Computed values

The band of the antisymmetric N-H stretch of NH2 bonded to Si (2 modes per cell) at the reacting site after the step N-H* + HfCl4 → N-HfCl3* + HCl on α-cristobalite SiO2(101) surface with 4.9 NH2/nm² (computational cell 1.6 nm² in area) was studied in r²SCAN+rVV10 (remark: such values missed their lab check in r2SCAN+rVV10; one of several forms of this termination; the product may have lower forms), where its harmonic vibrational frequency (intensity-weighted average) equals 3561 cm^-1, its anharmonic frequency (Morse estimate) equals 3404 cm^-1 and its harmonic frequency ω of the deuterated analog (D for H) equals 2622 cm^-1.